Compound	Case	Method	Remark	Result
Mo(OH)* dissociation to MoO* + H* at the (110) surface of molybdenum	-	r2SCAN+rVV10//rev-vdW-DF2	this method puts whole depositions too far uphill	surface reaction energy ΔE, each adsorbate in its own cell -1.16 eV
the reaction COOH* → CO2* + H* on Al-terminated γ-TiAl(110)	-	r2SCAN+rVV10//rev-vdW-DF2	not checked against measurements; the slab's lower magnetic state isn't used	surface reaction energy ΔE, each adsorbate in its own cell -1.06 eV
SiH<sub>3</sub>F* dissociation to SiH<sub>2</sub>F* + H* at the (110) surface of tungsten	-	optB88-vdW//rev-vdW-DF2	not checked against measurements	surface reaction energy ΔE, each adsorbate in its own cell -0.33 eV
amorphous SiO<sub>2</sub> film surface with an areal OH density of 4.1/nm²	reaction O-H* + HfCp(NMe2)3 → O-Hf(C5H5)(NMe2)2* + HNMe2 (HfCp(NMe2)3 = (cyclopentadienyl)tris(dimethylamido)hafnium) at a full inhibitor layer of bis(dimethylamino)dimethylsilane (bound by SiMe2(NMe2)2 + H* → SiC4H12N* + C2H7N; 2.1 per nm²), 1.45 nm² of surface per supercell	r2SCAN+rVV10	not checked against measurements; includes a rearrangement of the surface; one patch of a glass that a learned potential made; the slab has a lower form	adsorbed-product state energy with respect to the isolated reactants -1.00 eV; reaction energy from the separated reactants to the separated products -0.55 eV
bare Cu(111)	reaction CoCp2 → CoC5H5* + C5H5* (CoCp2 = bis(cyclopentadienyl)cobalt), 0.88 nm² cell	r2SCAN+rVV10	not checked against measurements	ΔE, separated reactants → adsorbed products, annealed surface -1.68 eV
bare Ru(0001)	reaction MoCl5 → MoCl4* + Cl* at a full inhibitor layer of butylphosphonic acid (bound by BuPO3H2 → PC4H10O3* + ½ H2; 5.7 per nm²), less one molecule per cell,, 1.57 nm² cell	r2SCAN+rVV10	not checked against measurements; includes a rearrangement of the surface; other bonds change too; the inhibitors move aside, over an unknown barrier; the reference layer relaxed to a lower form	adsorbed-product state energy with respect to the isolated reactants -3.17 eV
Si<sub>3</sub>N<sub>4</sub> in the amorphous state	reaction Si-N + H2 → Si-H + H-N of one molecule with one Si-N bond, mean of representative bonds, n = 3	r2SCAN on r2SCAN+rVV10 geometries	the same calculation in r2SCAN+rVV10 missed its lab check on reaction energies; a learned potential made the glass; many such bonds gave no path; at some sites the attacked bond doesn't fully break	net reaction energy E<sub>rxn</sub> (reference: molecule in vacuum and empty glass matrix, negative values favorable) 1.37 eV
reaction Al(N(CH<sub>3</sub>)<sub>2</sub>)Br<sub>2</sub>* → AlBr<sub>2</sub>* + N(CH<sub>3</sub>)<sub>2</sub>* on Al/Sc-terminated Al<sub>3</sub>Sc(111)	-	rev-vdW-DF2	this method puts whole depositions too far uphill	surface reaction energy ΔE, each adsorbate in its own cell 0.33 eV
Ir(C<sub>2</sub>H<sub>4</sub>)(a) → Ir(a) + C<sub>2</sub>H<sub>4</sub>(a) on the (111) face of iridium	-	rev-vdW-DF2	this method puts whole depositions too far uphill	surface reaction energy ΔE, each adsorbate in its own cell 0.68 eV
Si(100)(2×1)-Cl, one Cl atop each dimer atom	etch step (*Ge)SiCl3 + *Ge-Cl → *Ge-*Ge + SiCl4(g) (SiCl4 leaving, with a neighbour's Cl; once the site has reacted with 2 Cl2; Ge in place of three of the site's Si neighbours), periodic surface cell, 1.18 nm² in area	r2SCAN+rVV10	this method missed its lab check on desorption; includes the strain of a crowded layer; other bonds change too	overall reaction energy to the desorbed products -1.00 eV
the reaction Ti(NH3)I3* → Ti(NH2)I3* + H* on N/Ti-terminated TiN(100)	-	optB88-vdW//rev-vdW-DF2	this method puts whole depositions too far uphill	surface reaction energy ΔE, each adsorbate in its own cell -0.62 eV
clean TiSi<sub>2</sub>(001) with the C54 structure	reaction Ru(dmbd)(CO)3 → Ru(dmbd)(CO)2* + CO* (Ru(dmbd)(CO)3 = tricarbonyl(2,3-dimethylbutadiene)ruthenium), 1.57 nm² of surface per supercell	r2SCAN+rVV10	not checked against measurements; other bonds change too; the slab has a lower form	adsorbed-product state energy with respect to the isolated reactants -3.26 eV
the reaction SiHCl2* → SiHCl* + Cl* on Rh(111)	-	rev-vdW-DF2	not checked against measurements	surface reaction energy ΔE, each adsorbate in its own cell -0.65 eV
amorphous Al2O3 with 7.2 OH per nm²	reaction O-H* + MoCl5 → O-MoCl4* + HCl at a full inhibitor layer of pyrrole (bound by pyrrole + OH* → C4H4N* + H2O; 2.7 per nm²), less one molecule per cell,, 1.11 nm² cell	r2SCAN+rVV10	not checked against measurements; one patch of a glass that a learned potential made; the slab has a lower form	adsorbed-product state energy with respect to the isolated reactants -1.48 eV
Cu<sub>2</sub>O(100) with a bridging OH density of 5.6 nm⁻², as a model of the native oxide on Cu	reaction Hf(OiPr)4 → Hf(OiPr)3* + OiPr* (with further changes of bonds; Hf(OiPr)4 = tetraisopropoxohafnium), 1.43 nm² of surface per supercell	HSE06-D3(BJ)//r2SCAN+rVV10	not checked against measurements; other bonds change too	ΔE, separated reactants → adsorbed products, annealed surface -1.74 eV
the reaction chain-C6* → CCCC* + C2* on Al/Ir-terminated IrAl(110)	chain-C6: a chain of bare carbon atoms	rev-vdW-DF2	not checked against measurements	surface reaction energy ΔE, each adsorbate in its own cell -0.27 eV